Computed values

DFT (LDA) run on In2NP in #156, ordering with P3m1 symmetry, 12% of pairs unlike (remark: doubtful: it includes the strain energy of another functional's geometry) finished: energy relative to the P3m1 ordering with 25% unlike pairs = -10.30 meV atom⁻¹